First-principles data

Task: estimate the r²SCAN (PySCF) result for the reaction in which B(OH) inserts into the bond between H3Si and SiH2OH.
Answer: reaction energy -203.99 kJ/mol and singlet-triplet gap of the attacker 242.26 kJ/mol